Calculated properties

PBE0 gives Ga3Cs2 (Fmmm) a calculated widest gap near the Fermi level of 0.726 eV and a calculated gap between filled and empty levels of 0.726 eV.
HSE03 predicts that La3Au4Sn2 (C2/m) has a calculated band gap of 0.00 eV.
rev-vdW-DF2 predicts that the neutral selenium self-interstitial (Se_{i}) in La3GeSe2 (Immm) (30-atom cell) has a density of states within about 0.4 eV of the Fermi level of 0.345 states/eV per atom.
GAM gives a neutral missing zirconium atom (VZr) (next to 3 C and 2 O) in Zr8C4O3 (C2/m) (30-atom cell) a density of states within about 0.4 eV of the Fermi level of 0.308 states/eV per atom.
HSE06 gives CaRb2Cl2I2 (I4/mmm) a calculated smallest direct gap of 5.151 eV and a hole mass (harmonic mean over directions) of 1.374 m_e.
r2SCAN gives sodium replacing barium (NaBa) in CuScBaTe3 (Cmcm) (1 in 6) a substitution energy of 2.48 eV.
HSE12 gives a (110)-oriented surface of TaRb3Se2Po2 (Fmm2) (8.5 Å film) a calculated band gap of 2.64 eV.
MS0 gives the (100) surface of Hf3CSb (Cmcm) (3.5 Å film) a work function of 3.43 eV.
MS0 gives a neutral missing yttrium atom (VY) (site 2 of 3) in Au4RhY5 (P4/mmm) (40-atom cell, from the pure elements) (remark: doubtful: it includes the strain energy of another functional's geometry) a defect formation energy of 2.78 eV.
HISS predicts that Cu4RhCa (F-43m) has a density of states within about 0.4 eV of the Fermi level of 0.278 states/eV per atom.
PBEsol predicts that a (11-20)-oriented surface of Sn2CuPd (P-3m1) (6.1 Å film) has a work function of 4.27 eV.
r2SCAN predicts that niobium replacing tantalum (NbTa) in Mo3W5Ta (P-1) (1 in 4) has a lattice constant a of 5.265 Å, a lattice constant b of 7.107 Å, a lattice constant c of 8.240 Å, a mean distance from the doped site to its 8 nearest neighbours of 2.766 Å and a change in volume per atom of 0.011 %.